Calculated properties

GGA-PBEsol gives the CoIr(11$\bar{2}$0) surface [#187] (t$_{film}$ = 5.3 Å) a N(E) within ~0.2 eV of E$_{F}$ of 1.396 states/eV per atom, a spin polarisation near the Fermi level of -18.10 % and a maximum atom-resolved spin moment of 1.823 μB. r²SCAN gives Fe$_{\mathrm{Ni}}$ (site 2 of 2) in AgCuIn$_{8}$Ni$_{2}$ [#89] (1/4 substitution) a substitutional energy of 0.84 eV. revTPSS gives the Hg$_{2}$MgS$_{3}$(010) surface [#44] (t$_{film}$ = 6.1 Å) an electron affinity χ of 4.22 eV. rVV10 predicts that V$_{\mathrm{Si}}^{0}$ in SiTaTe [#129] (24 atoms per supercell) has a N(E) within ~0.4 eV of E$_{F}$ of 0.535 states/eV per atom.